bare (-111) surface of monoclinic HfO2, F atom (in F4Ta; bonded to Ta, and to Hf of the surface; F-Ta 2.00 Å, F-surface Hf 2.20 Å) of reacted TaF5 (split into F4Ta (on Hf and O) and F (on Hf)), coverage 0.76 per nm²; r²SCAN on r²SCAN+rVV10 geometries (remark: other products may be lower); atoms-in-molecules (AIM) charge on F in the ground state -0.71 e; Q_Bader of F (final state, incl. core-hole charge) 0.01 e; increase in the adsorbate's Bader electron population with the core hole (an overestimate of the charge transfer) 0.28
unfunctionalized (10-10) face of ZnO in the wurtzite structure, F atom (in F5Mo; bonded to Mo; F-Mo 1.85 Å; one of 2 alike) of reacted MoF6 (split into F5MoO (with O from the slab, on Zn) and F (on Zn)), coverage 0.75 per nm²; r²SCAN on r²SCAN+rVV10 geometries (remark: other products may be lower); atoms-in-molecules (AIM) charge on F in the ground state -0.58 e; spread of initial-state F 1s binding-energy shifts over like sites (maximum minus minimum) 0.06 eV
hydroxylated β-Ga2O3(010) surface with 5.8 terminal and 5.8 bridging OH groups per nm², F atom (bonded to Mo; F-Mo 1.86 Å) of intact adsorbed MoF6, coverage 0.73 per nm²; r²SCAN on r²SCAN+rVV10 geometries (remark: at best metastable, as a reacted form is lower; a bond of the surface opens; less sure, as electrons probably drifted into a level that the hole pulls down); Q_Bader of F (final state, incl. core-hole charge) 0.05 e; increase in the adsorbate's Bader electron population with the core hole (an overestimate of the charge transfer) 0.42
wurtzite BeO, oxygen-site fluorine complexed with a beryllium-site vacancy, charge -1, atom: F with 3 Be at 1.68 to 1.70 Å, part of the defect; DFT-r2SCAN; QTAIM atomic charge of F in the ground state -0.93 e
bare In0.5Ga0.5As(110), F atom (bonded to Ga and In of the surface) of reacted ClF3 (split into Cl (on As and In), F (on Ga), F (on In) and F (on Ga and In)), coverage 0.69 per nm²; r²SCAN on r²SCAN+rVV10 geometries (remark: the alloy is an ordered stand-in; other products may be lower); atoms-in-molecules (AIM) charge on F in the ground state -0.81 e; Q_Bader of F (final state, incl. core-hole charge) -0.09 e; increase in the adsorbate's Bader electron population with the core hole (an overestimate of the charge transfer) 0.23